First-principles data

compound & system & theory & remark & result \\
\hline
H_i near the HfO$_2$/InAs(001) interface with In termination & 0.8 Å into the amorphous HfO2 from interface 1, the upper cation-terminated (001) face of InAs against HfO2, bonded to 1 O at charge +1, bonded to 1 Hf + 1 In at charge -1 & HISS & one site in one model; one charge is only metastable; the same calculation in HSE06 missed its lab check & transition level above valence band of InAs (+1/-1) 1.46 eV \\
O vacancy near the Al$_2$O$_3$/In-terminated InAs(001) interface & 4.5 Å into the amorphous Al2O3 from interface 2, the lower cation-terminated (001) face of InAs against Al2O3, at a site bonded to 3 Al & HISS & one site in one model; one charge is only metastable; includes a wider rearrangement of the stack; a nearby site is lower; a lower state of another sort isn't counted; a lower structure may be missing; the same calculation in HSE06 missed its lab check & transition level above valence band of InAs (+2/+1) 3.19 eV; transition level above valence band of InAs (+2/0) 1.89 eV \\